Calculated properties

Q: What does r2SCAN meta-GGA give for an In atom (bonded to 5 O; 2.56 Å from the defect) at an O vacancy holding one H (charge -1; as H on metal; the missing O was bonded to 2 In and 1 Ga; nearest metals In at 1.6 Å, In at 2.0 Å, In at 2.9 Å, In at 3.5 Å and Ga at 3.5 Å) in low-density amorphous InGaZnO₄ (5.24 g/cm³) (remark: not checked against measurements; a learned potential made the glass; metals trap two of the electrons, and in HSE06 such forms are almost never as stable as charge +1; without the cell's charged background, about 0.2 eV higher per unit of positive charge; with the core hole its sign may differ)?
A: The initial-state In 1s binding-energy shift (relative to its element's mean in the defect-free film) is 0.47 eV and the initial-state In 1s binding-energy shift (relative to the same atom without the defect) is 0.33 eV.